Simulation summary

| compound | case | functional | result |
|---|---|---|---|
| the fourth transition state in the aqueous cleavage of the Si-O bond of Si(OH)2F-OSiH3 (a cluster model of SiO2) by OH⁻ | 6 further explicit waters, etchant at 1 mol/L, associative path; at this point: Si-O breaks | B3LYP-D4/C-PCM | Si-O distance (bond to the leaving group) 2.349 Å; magnitude of the imaginary frequency 123 cm-1 |
| second intermediate in the aqueous cleavage of the Si-O bond of Si(NH2)2(OH)-OSiH3 (a cluster model of silicon oxynitride) by HO2⁻ (keeping its O-O bond) | 3 further explicit waters, etchant at 1 mol/L, associative path; at this point: adduct | B3LYP-D4/C-PCM | Si-O distance (bond to the leaving group) 1.744 Å |